| Formula | Symmetry | System | Method | Remark | top zone-centre optical mode [cm⁻¹] |
|---|---|---|---|---|---|
| HfZrTiS6 | P312 | on the lattice of HfZrTiSe6 | r2SCAN+D3(BJ) | without LO-TO splitting | 318 |